Calculated properties

| formula | symmetry | system | theory | remark | net spin moment [μ_B/atom] |
|---|---|---|---|---|---|
| NiGaS$_2$Br$_2$ | - | isolated sheet | DFT-PBEsol | - | 0.01 |
| yttrium orthochromite(100) | Pnma, #62 | 11.2 Å film | DFT-r2SCAN | not the ground state | 0.60 |
| NiHfO3 | R-3 | - | LDA+U | - | 0.40 |
| iron monoboride | - | (001)-oriented slab, about 7 Å thick | DFT-PBE | - | 0.72 |
| ZrVSe2Te2 | Pm | sheet, 1 layer | DFT (LDA) | - | 0.22 |
| Fe$_2$Mn(001) | I4/mmm, #139 | 5.3 Å film | DFT-PBEsol | doubtful | 0.89 |
| NiAs-type chromium(II) telluride(11$\bar{2}$0) | P6$_3$/mmc, #194 | 8.1 Å film | DFT-r2SCAN | - | 2.00 |
| CoAl | R-3m | - | DFT (LDA) | - | 0.23 |
| TiAl3O6 | R3 | - | LDA (VWN) | - | 0.10 |
| CoO | - | (001) film, about 12 Å thick, with Mg for the outermost Co | rVV10+U | - | 1.00 |
| FeCoB(110) | Fmmm, #69 | 7.1 Å film | DFT-PBEsol | - | 1.01 |
| TiVO$_4$(010) | Pc, #7 | 9.1 Å film | DFT-PBEsol | - | 0.17 |
| EuPtGa$_3$ | Fmm2, #42 | - | DFT-PBEsol | - | 1.38 |
| barium iron tantalate | P4/mmm, #123 | - | DFT-HSE06 | not the ground state | 0.50 |
| IrCo$_2$ | P$\bar{3}$m1, #164 | - | DFT-r2SCAN | - | 1.51 |
| TiCo$_3$Al$_2$ | Pmma, #51 | - | DFT-r2SCAN | - | 0.21 |
| BeCo | Pm$\bar{3}$m, #221 | - | DFT-r2SCAN | - | 0.23 |
| L12 Fe$_3$Ni(111) | - | 6.0 Å film | DFT-PBEsol | - | 2.16 |
| B1 cerium monotelluride | - | - | DFT-PBE | - | 0.50 |
| Fe$_4$Ni | - | (001)-oriented slab, about 7 Å thick | DFT-PBEsol | - | 2.41 |
| manganese selenophosphate | C2/m, #12 | isolated sheet, 1 layer | DFT (LDA) | - | 0.91 |
| CoCu4 | C2/m | - | WC | - | 0.29 |
| cerium oxytelluride(101) | I4/mmm, #139 | 3.9 Å film | PBE+D3(BJ) | - | 0.40 |
| Ta4CrW3N8 | P3m1 | - | DFT-PBEsol | - | 0.15 |